With DFT-r2SCAN, we obtain for a phosphorus substitutional on carbon adjacent to a vanadium substitutional on silicon in 4H-carborundum in P6₃mc (polytype 4H, total charge Q = +2, local symmetry C_3v) an average distance between the defect P atom and 3 neighboring Si atoms of 2.176 angstrom and a total spin magnetic moment of 0 μB.